Computed values

crystal, space group, system, method, remark, result
gaseous W(tBu)Cl5, -, -, PBE0-D3(BJ), -, "μ 3.52 D; E_HOMO -7.71 eV; computed HOMO-LUMO energy gap 3.25 eV; ZPE 336.8 kJ mol⁻¹; S°_298 510 J/(mol K); strongest infrared absorption peak, harmonic wavenumber 377 1/cm"
gas-phase reaction InMe3 + H2S → InMe2(SH) + CH4, -, -, PBE0-D3(BJ), not checked against measurements, "enthalpy of reaction at 298 K -128.7 kJ mol⁻¹; reaction entropy ΔSr (298 K, 1 bar) -9 J/(mol K)"
amorphous InGaZnO₄ quenched at 270 K/ps, -, "O atom (bonded to 2 In and 1 Ga; 3.73 Å from the defect) at interstitial H (charge +1; as a hydroxyl; nearest metals In at 2.5 Å, Zn at 2.5 Å, Zn at 2.7 Å, Zn at 2.7 Å and In at 2.7 Å)", LAK on r²SCAN geometries, such values missed their lab check; a learned potential made the glass, ¹⁷O quadrupole coupling constant (C_Q) 5.59 MHz
Ti(HBr)N on the mixed nitrogen/titanium-terminated TiN (100) surface, -, -, rev-vdW-DF2, "some starts fell apart, so it may be short-lived", "shortest interfacial Ti–N bond, adsorbate Ti to surface N 1.93 angstrom; shortest titanium-titanium bond from adsorbate to surface 2.74 angstrom; shortest interfacial N–Ti bond, adsorbate N to surface Ti 1.88 angstrom; internal Ti-Br bond length of the adsorbate 2.67 angstrom; internal Br-H bond length of the adsorbate 1.51 angstrom; internal Ti-N bond length of the adsorbate 1.75 angstrom"
gas-phase reaction MoCl5(NHMe2) → MoCl5 + HNMe2, -, -, a collision-limit estimate on CCSD(T)//PBE0-D3(BJ), not checked against measurements, log10 of an upper bound on the high-pressure rate constant in s⁻¹ at 200 °C 5.3; log10 of an upper bound on the high-pressure rate constant in s⁻¹ at 300 °C 7.7; log10 of an upper bound on the high-pressure rate constant in s⁻¹ at 400 °C 9.3
the reaction MoO2(HCl)NCl* → MoO2NCl* + HCl* on Mo/N-terminated β-Mo2N(001), -, -, r²SCAN+rVV10//rev-vdW-DF2, this method puts whole depositions too far uphill, reaction energy at infinite separation of the adsorbed species -0.16 eV
gaseous Ag(MeCp), -, name: (methylcyclopentadienyl)silver, ωB97M-V//ωB97X-D3(BJ), -, silver 5s content of the orbital containing the added electron in the relaxed negative ion 80 %; carbon 2p content of the orbital containing the added electron in the relaxed negative ion 10 %; proportion of the added electron's orbital lying outside the occupied shells of the free atoms at the optimized anion geometry 8 %; r.m.s. radius of the attached electron's orbital in the geometry-optimised anion 2.4 angstrom
tetragonal AlTi, "P4/mmm, No. 123", "(001) slab, L10 structure, 16.2 Å slab, relaxed in the 1×1 cell, cut between atomic planes 2.03 Å apart, with Ti outermost on one side and Al on the other, on the side cut with Ti outermost, for the Al atom 1.97 Å below the outermost atom", r2SCAN, r2SCAN probably overstates the clean faces' magnetism, atomic displacement along the outward surface normal from the bulk-truncated position -0.01 angstrom; magnitude of the lateral shift from the unrelaxed bulk position 0.00 angstrom; Bader charge -0.80 e; minimum Al-Ti distance 2.795 angstrom; site-resolved magnetic moment 0.02 μ_B